compound  symmetry  system  method  remark  result
the reaction Al(acac)(CH3)* → Al(CH3)* + acac* on Al/Ru-terminated RuAl(110)  -  acac: acetylacetonate  rev-vdW-DF2  this method puts whole depositions too far uphill  ΔE of reaction with adsorbates at infinite separation 0.56 eV
amorphous Ga-Zn oxide (Ga:Zn = 5:1)  -  Ga atom (bonded to 4 O; 3.06 Å from the defect) at interstitial H (charge +1; as a hydroxyl; nearest metals Ga at 2.4 Å, Ga at 2.5 Å, Ga at 2.9 Å, Ga at 3.1 Å and Zn at 3.3 Å)  HSE06 on r²SCAN geometries  such values missed their lab check; a learned potential made the glass  ⁷¹Ga quadrupole coupling C_Q (eQV_zz/h) 9.5 MHz
α-alumina  -  Hf_Al-Ca_Al pair, charge +1, spin 1/2, about C1 symmetry, nucleus: Al with 6 O at 1.80 to 2.01 Å, 1.97 Å from the atom with the most spin  DD-PBE0 on HSE06 geometries  -  ²⁷Al quadrupolar coupling constant 4.73 MHz; site spin magnetisation (Voronoi-cell integration) -0.008 electrons
S(ads) on the Pt (111) facet  -  2.1 S atoms/nm², most stable site  RPBE on rescaled rev-vdW-DF2 geometries  the same calculation in rev-vdW-DF2 missed its lab check on pure metals  binding energy of S on the surface with respect to gaseous H2S − H2 (negative when exothermic) -1.55 eV
indium phosphide  F-43m, no. 216  F_i at the 30° In-core Shockley partial, Burgers vector 1/6⟨112⟩, line along ⟨110⟩, glide plane (111), core structure: glide set, with its core atoms paired along the line, one defect per 16.7 Å of line  dielectric-dependent r²SCAN hybrid on r²SCAN geometries  the same calculation in r2SCAN missed its lab check in Si; includes the potential of a charged line, which depends on the cell  defect–dislocation binding energy (>0 attractive), Fermi level 65% up the band gap, core charge +1, bulk charge -1 1.36 eV
amorphous phase of In-Ga-Zn-O with 3:1:1 cation stoichiometry  -  In atom (bonded to 5 O and 1 H; to 5 O without the defect; 1.93 Å from the defect) at interstitial H (charge -1; as H on metal; nearest metals In at 1.9 Å, In at 1.9 Å, Ga at 3.2 Å, Ga at 3.3 Å and Ga at 3.3 Å)  LAK on r²SCAN geometries  such values missed their lab check, which had only other elements; a learned potential made the glass; usually not the lowest form at this charge  ¹¹⁵In NMR quadrupolar coupling parameter C_Q -157 MHz
amorphous In2O3  -  In atom (with a share of the trapped electrons; neighbours O at 2.09, 2.13, 2.27 and 2.29 Å; nearest metal In at 2.82 Å; 2.5 Å from the defect) at interstitial H (charge -1; as a hydroxyl; nearest metals In at 2.5 Å, In at 2.6 Å, In at 2.8 Å, In at 2.9 Å and In at 3.3 Å)  r²SCAN  such values missed their lab check, which had only other elements; a learned potential made the glass; it may ionize in a larger cell; metals trap two of the electrons, and in HSE06 such forms are almost never as stable as charge +1  ¹¹⁵In NMR quadrupolar coupling parameter C_Q 145 MHz; asymmetry ηQ of the quadrupole coupling tensor 0.82
α-cristobalite SiO2(101) with 4.9 single silanols per nm²  -  reaction Ta-O-H* + GaMe3 → Ta-O-GaMe2* + CH4 (next cycle's ligand exchange; following O-H* + TaCl5 → O-TaCl4* + HCl and then O-TaCl4* + H2O → O-TaCl3(OH)* + HCl and then O-TaCl3(OH)* + H2O → O-TaCl2(OH)2* + HCl and then O-TaCl2(OH)2* + H2O → O-TaCl(OH)3* + HCl and then O-TaCl(OH)3* + H2O → O-Ta(OH)4* + HCl; the grafted Ta is bonded to one O and one OH of the surface), 1.63 nm² cell  rev-vdW-DF2//r²SCAN+rVV10  not checked against measurements  initial-state adsorption energy ΔE_ads (negative if energetically favourable) -0.86 eV; energy of reaction ΔEr at the most favourable site studied (reactants and products both separated) -1.81 eV
a shorted capacitor of polar (Pca21) Hf0.5Zr0.5O2 (111) between Ru(0001) electrodes  -  6 cation planes thick, ordered alloy, hcp Ru strained to fit the film, abrupt single-domain model, polarization counted from cubic fluorite, with Sn in place of all the outermost cations at its top interface  PBEsol with a finer k-mesh on r²SCAN+rVV10 geometries  not checked against measurements  energy difference between polarization states (up minus down) -0.39 J/m2
aqueous-phase silicon–nitrogen bond hydrolysis assisted by NH3 in silicon nitride modeled as the Si(NH2)(OH)2-NHSiH3 cluster  -  3 further explicit waters, etchant at 1 mol/L, associative path  r²SCAN-D4/SMD//B3LYP-D4  this method missed its lab check; in ωB97M-V/SMD it lies below a neighboring minimum, so is no barrier from that side  Gibbs free energy change from the isolated reactants to the second transition state (hydrogen transfer) at 25 °C -0.9 kJ mol⁻¹; relative free energy ΔG of the Si–N bond-breaking transition state TS5 at 25 °C (separated reactants taken as zero) 9.2 kJ mol⁻¹
gas-phase ligand exchange MoO2(acac)2 + AlCl3 → MoO2(acac)Cl + Al(acac)Cl2  -  acac: acetylacetonate  PW6B95-D3(BJ)//ωB97X-D3(BJ)  not checked against measurements  ΔHr(T = 298 K) -126.1 kJ mol⁻¹
cyclo[CCCHCHCHCH] adsorbed on Si-terminated tetragonal WSi2(112) precovered with 14.5 Si per nm²  -  1.24 nm² cell  rev-vdW-DF2  the surface itself rearranges; an adsorbed state may be short-lived; the search may have missed a lower arrangement of the layer  nearest surface Si distance from adsorbate C 1.90 angstrom; largest C-C bond length inside the adsorbate 1.43 angstrom
monoclinic hafnium oxide  P2_1/c, no. 14  Ba_Hf-Ba_Hf pair, charge -1, spin 1/2, about C1 symmetry, nucleus: O with 1 O at 2.01 Å, 2 Hf at 2.01 to 2.32 Å and 2 Ba at 2.45 to 2.57 Å, part of the defect and with the most spin  DD-PBE0 on HSE06 geometries  this charge is never the stable one  isotropic hyperfine parameter a for ¹⁷O -66.0 MHz; ¹⁷O anisotropic hfi parameter (A∥ − a)/2 -87.0 MHz; e²qQ/h for ¹⁷O -8.17 MHz; site spin magnetisation (Voronoi-cell integration) 0.531 electrons
MoH2Cp2 adsorbed on Mo(111)  -  -  r²SCAN+rVV10//rev-vdW-DF2  the same calculation in rev-vdW-DF2 missed its lab check; an adsorbate's ring lies on the surface, and has nearly left its metal; some starts fell apart, so it may be short-lived  chemisorption or physisorption energy (negative if bound) -5.76 eV; formation energy referenced to solid Mo and gas-phase CH4 and H2 7.41 eV
4H-SiC  P63mc  F on C's site next to vanadium (V, which isn't a vacancy) on Si's site, in its lowest form at each charge  r²SCAN  not checked against measurements  relaxation volume ΔV_rel of the -1 charge state, Fermi energy at the valence band edge 9.9 Å3; relaxation volume ΔV_rel of the -1 charge state, Fermi energy at the conduction band edge 9.5 Å3; biaxial strain coefficient of the formation energy ((001) plane, tensile strain positive) in charge state -1, Fermi energy at the valence-band maximum 4 meV/%; strain derivative of the defect formation energy for uniaxial stress along [100] (tensile strain positive), charge state -1, EF at the VBM, minimum over defect orientations -39 meV/%; formation energy change per unit tensile strain under [100] uniaxial stress, highest value over orientations, q = -1, EF at the valence band maximum 22 meV/%
an extra Fe atom in organosilicate glass (SiCOH) with CH2 as a quarter of its bridges  -  Fermi level at mid-gap  r²SCAN  not checked against measurements; the glass is a bond-switching model  lowest-energy charge state 0.00 e
Ga dangling bond with two As and one O back-bond near the Al2O3/cation-terminated In0.5Ga0.5As(001) interface  -  0.5 Å into the In0.5Ga0.5As from interface 2, the lower cation-terminated (001) face of In0.5Ga0.5As against Al2O3, total charge 0, reaction: Ga• + HF → Ga-F + H  LC-ωPBE  one path at one site in one model; not checked against measurements  reaction energy for infinitely separated reactants and products 0.16 eV
polar orthorhombic HfO2 (space group 29) with cation-site Mg at 6.25% and compensating O vacancies on 3.12% of the O sublattice  -  (111) film at 0% biaxial strain, one quasi-random Hf30Mg2O62 cell, uniform polarization reversal with oxygen crossing the cation planes, through Pbcm  HSE06 on r²SCAN+rVV10 geometries  -  theoretical VBM–CBM gap (at the transition state) 5.00 eV
Pca2₁ ZrO2 with Sc on 3.12% and V on 3.12% of the cation sites  -  stress-free, one quasi-random Zr30ScVO64 cell, lowest unconstrained path found for polarization reversal in 32 formula units  GGA-PBEsol  not checked against measurements; its saddle is one of uniform reversal  activation barrier for ferroelectric switching 22.8 meV per formula unit
glassy MgSiO3  -  one Ne atom  transition-state theory on r²SCAN+rVV10  not checked against measurements; a learned potential made the glass; uncertain by an order of magnitude or more; a real film may be far more permeable; in some cells counted from a lower form of the glass  log10 permeability in mol/(m s Pa) at 25 °C (dilute-gas limit, median of 5 cells) -41.6; log10 permeability in mol/(m s Pa) at 200 °C (dilute-gas limit, median of 5 cells) -31.3; log10 permeability in mol/(m s Pa) at 400 °C (dilute-gas limit, median of 5 cells) -26.1; log10 permeability in mol/(m s Pa) at 900 °C (dilute-gas limit, median of 5 cells) -20.8
tetragonal (P42/nmc) HfO2 with Ba on 6.25% of the cation sites and Ta on 12.5% of the cation sites  -  stress-free, one quasi-random Hf26Ta4Ba2O64 cell  r²SCAN+rVV10  this method missed its lab check; the tetragonal cell is distorted, and is tetragonal only on average  energy referenced to the polar Pca21 structure 21.0 meV per formula unit
SiO2/Si(001)  -  O atom (bonded to 2 Si at 1.62 to 1.65 Å with an angle of 129°; 1.5 Å from the defect's centre; 1.9 Å into the amorphous SiO2 from the interface) at a regular Si-Si bond with added 2 H (charge 0; 1.2 Å into the amorphous SiO2 from the interface) in a stack  r²SCAN ΔSCF on HSE06 geometries  atoms' shifts narrowly missed their lab check; one small model of the interface  ΔEB(O 1s) relative to the same atom in the defect-free system 0.00 eV
Si–C bond scission in Si(OSiH3)2(OH)–CH3 (low-k SiCOH cluster model) by HF together with H3O⁺ in water  -  3 further explicit waters, etchant at 1 mol/L, its parts already together, associative path  PBE0-D3(BJ)/SMD//B3LYP-D4  this method missed its lab check; the change with temperature is unreliable  log10 of the pseudo-first-order Eyring rate constant per bond in s⁻¹ at 80 °C and 1 mol/L preassociated etchant -13.2
otherwise hydrogen-covered silicon (001)-(2×1) surface with SB steps in the rebonded configuration  -  reaction GeCl4(g) → GeCl3* + Cl* (dissociative adsorption) at the two atoms of the upper terrace's last dimer (bare Si and bare Si), 4.73 nm² cell  RPBE//r²SCAN+rVV10  not checked against measurements  binding energy before reaction (negative if bound) 0.26 eV; reaction energy relative to the separated reactants -2.26 eV